Crystal; Symmetry; Case; Method; Remark; Result; observed
Ba3Bi2V3O14; P-1, #2; -; r2SCAN; -; net magnetic moment μ 0.00 μB/atom; -
HfMn2Ga5; I4/mmm; -; r2SCAN; -; mean atomic volume 15.3 A^3/atom; -
GdScS3; Pnma; -; r2SCAN; -; "calculated density 4.60 g cm⁻³; formation energy with respect to competing phases -3 meV/atom; cohesive energy per atom 5.67 eV atom⁻¹"; -
Re3Fe13(011); Amm2, #38; -; r2SCAN; -; surface formation energy 2.78 J m-2; -
SrBi2O6; P-31m; -; Meep, on r²SCAN+rVV10 with the gap of HSE06; -; metalens zone efficiency at 633 nm 30.3 %; -
Sr2YNbO6; P21/c, #14; -; r2SCAN; -; "Debye velocity vD 4.24 km s⁻¹; longitudinal sound velocity along the fastest direction 7.08 km s⁻¹; slowest speed of sound in any crystal direction 3.42 km s⁻¹; longitudinal acoustic impedance of the polycrystalline aggregate 36.6 MRayl; Cahill–Watson–Pohl κL,min at T = 300 K 1.14 W/(m·K)"; -
LaRh3Zn2; P6/mmm, #191; -; r2SCAN; -; net magnetic moment μ 0.00 μB/atom; -
chalcopyrite MgSnP2; -; -; HSE06; -; calculated band gap 2.15 eV; -
Li4CaGa2; P42/mnm, #136; -; r2SCAN; -; net magnetic moment μ 0.00 μB/atom; -
SrLa2Ga6; P6/mmm, #191; -; r2SCAN; -; "calculated density 5.93 g cm⁻³; formation energy with respect to competing phases 10 meV/atom; cohesive energy per atom 3.70 eV atom⁻¹; DOS at the Fermi level 0.47 per eV per atom"; -
CaTi2SnO6; Amm2, #38; -; the Wannier-Mott model (on r²SCAN's masses and permittivity); -; "Wannier-Mott exciton binding energy 0.316 eV; Wannier-Mott exciton radius 4.4 Å"; -
YPd2O4; I41/a, #88; -; Meep, on r²SCAN; -; "dense L/S contrast of the mask 100 %; mask-induced best-focus difference between two pitches 8.7 nm"; -
MnFe2Sn3; Cmmm, #65; -; r2SCAN; -; "maximum on-site magnetic moment 3.24 Bohr magnetons; spontaneous magnetization 0.78 T; abs(P(EF)) 14 %; energy gain of the FM state over the most stable alternative spin configuration 9 meV per magnetic atom"; -
Mg2PtSi2(10-1); C2/m, #12; -; r2SCAN; -; surface formation energy 1.04 J m-2; -
PbBi2S4; Pnma; (100) surface; r2SCAN; -; ionisation energy 5.38 eV; -
Ag2MgSnSe2S2; C2; -; r²SCAN+rVV10; -; calculated band gap 1.01 eV; -
Zn3Cr3O8; R-3m, #166; -; r2SCAN; -; net magnetic moment μ 0.57 μB/atom; -
μ-Mo6Co7; -; -; r2SCAN; -; bulk modulus B 236 GPa; -
Cu2HfGa(11-20); P63/mmc, #194; -; r2SCAN; -; surface formation energy 1.93 J m-2; -
Mg2RuSi2; C2/m, #12; -; r2SCAN; -; "calculated density 4.17 g cm⁻³; cohesive energy per atom 4.13 eV atom⁻¹; DOS at the Fermi level 0.333 per eV per atom"; -
CrTiTaO6; P42nm, #102; start: r²SCAN; spin-polarised G0W0@r²SCAN; -; energy of the lowest unoccupied d state above the CBM (G0W0 from r2SCAN) 0.00 eV; -
Cu2CdGeTe2S2; C2, #5; -; r²SCAN+rVV10; -; formation energy per atom -0.33 eV atom⁻¹; -
TiN; -; -; isotropic Eliashberg theory in r²SCAN; -; superconducting critical temperature Tc from the isotropic Eliashberg equations 11.6 K; superconducting temperature 5.5 K (NaCl structure, approximate)
AgCd2AlSe4; I-42m, #121; -; r²SCAN+rVV10; -; bulk modulus B 57 GPa; -
Pt4Au5(105); I4/mmm, #139; -; r²SCAN+rVV10; -; WF 5.33 eV; -
Cd2SnO4; Pbam; -; HSE06, with r²SCAN's spin-orbit correction; -; calculated absorber energy bandgap (Eg) in the photodiode 2.05 eV; -
HgWN2; P63/mmc; -; r2SCAN; -; "calculated density 13.52 g cm⁻³; formation energy with respect to competing phases 217 meV/atom; cohesive energy per atom 4.64 eV atom⁻¹; DOS at the Fermi level 0.15 per eV per atom"; -
Ag2S(021); Cmcm, #63; -; r²SCAN+rVV10; perhaps lowered by a distortion; surface formation energy 0.52 J m-2; -
Cu2BeGeTe4; I-42m; -; r2SCAN; -; formation energy per atom -0.18 eV atom⁻¹; -
ZrGeO3; R-3, #148; temperature: 300; Boltzmann equation in the hybrid HSE06+D3; -; "average κL at 300 K (HSE06, BTE) 5.93 W/(m·K); smallest principal value of the HSE06 BTE lattice thermal conductivity tensor at 300 K 2.10 W/(m·K); κL anisotropy (max/min) at 300 K from the HSE06 phonon BTE 3.74; mean relative phonon linewidth at 300 K (BTE, HSE06) 3.70 %; coherence fraction κC/κL at 300 K (HSE06, BTE) 5.72 %"; -
Zr2MoO6; P-1, #2; -; r²SCAN+U; -; "calculated density 6.08 g cm⁻³; formation energy with respect to competing phases 74 meV/atom"; -
BiSb3S6; P21/m, #11; plane: (0 0 1), donors: 5, acceptors: 5, bias: 0.3, permittivity: 12; HSE06 with spin-orbit coupling, on the junction's k-mesh; -; calculated junction material's electronic gap including spin–orbit effects 1.24 eV; -